crystal & space group & functional & result \\
\hline
CaPd4Ga8 & I4/mmm & r²SCAN & Pd 4d electron count per atom (filled states) 9.3; centre of gravity of the occupied Pd 4d states with respect to the Fermi energy -3.86 eV; Ga 4s electron count per atom (filled states) 1.1; centre of gravity of the occupied Ga 4s states with respect to the Fermi energy -6.80 eV; Ga 4p electron count per atom (filled states) 2.2; centre of gravity of the occupied Ga 4p states with respect to the Fermi energy -4.02 eV \\
Mg$_{8}$In$_{2}$Sn & No. 12 & r²SCAN & Sn 5p electron count per atom (filled states) 4.1; centre of gravity of the occupied Sn 5p states with respect to the Fermi energy -2.89 eV \\
YIrPdIn & No. 216 & r²SCAN & In 5s electron count per atom (filled states) 1.1; centre of gravity of the occupied In 5s states with respect to the Fermi energy -6.36 eV; In 5p electron count per atom (filled states) 2.1; centre of gravity of the occupied In 5p states with respect to the Fermi energy -3.30 eV \\
AgS$_{2}$O$_{7}$ & No. 2 & r²SCAN & Ag 4d electron count per atom (filled states) 9.4; Ag 4d-band center vs. VBM (occupied states) -2.42 eV; S 3p electron count per atom (filled states) 1.3; S 3p-band center vs. VBM (occupied states) -6.85 eV; O 2p electron count per atom (filled states) 4.8; O 2p-band center vs. VBM (occupied states) -3.53 eV \\